Calculated properties

At the GW (G₀W₀@PBE) level, AgHV₂O₆ (R3, no. 146) shows a calculated Eg (direct) of 2.045 eV.

At the PBE level, rock-salt ScN (Fm-3m) (-3% biaxial strain in the (001) plane) shows a lowest zone-center optical phonon frequency (negative if imaginary) of 204.7 cm^-1.

According to SevenNet-0 (machine-learned potential), Co₆ZrGe₃Si₃ (P-6m2, no. 187) has a bulk modulus K of 204 GPa.

In experiments on unstrained InGaO3 (β-Ga2O3 type, C2/m), the band gap is 3.3 eV (approximate). According to LDA, monoclinic InGaO3 (C2/m) (+1.6% biaxial strain in the (001) plane, other dimensions held) has a calculated electronic band gap of 1.2 eV.